Computed values

Compound & Case & Method & Remark & ¹⁷O quadrupolar coupling constant C_Q [MHz] & Electric field gradient asymmetry parameter \\
\hline
amorphous InGaZnO4 generated with a cooling rate of 270 K/ps & O atom (bonded to 1 In, 1 Ga and 2 Zn; 3.09 Å from the defect) at interstitial H (charge -1; as a hydroxyl; nearest metals Ga at 2.3 Å, Ga at 2.3 Å, Zn at 2.4 Å, Zn at 2.5 Å and In at 3.2 Å) & r2SCAN & such values missed their lab check; a learned potential made the glass; metals trap two of the electrons, and in HSE06 such forms are almost never as stable as charge +1; includes a lasting rearrangement of the glass; the sign means little, as η is near 1 & 3.42 & 0.96 \\